monoclinic hafnia (P2_1/c), sulfur-copper pair (S_O–Cu_i), charge -1, on the O site with 3 Hf at 2.04 to 2.14 Å, atom: Hf with 6 O at 2.13 to 2.36 Å, 1 S at 2.38 Å and 1 Cu at 2.65 Å, 2.2 Å from the defect | PBEsol ΔSCF on r2SCAN geometries (remark: such values missed their lab check, which had only other elements; the frozen core may make Hf's shifts 10 to 20% too large) | core-level Hf 4f binding-energy shift (relative to the perfect crystal) -1.24 eV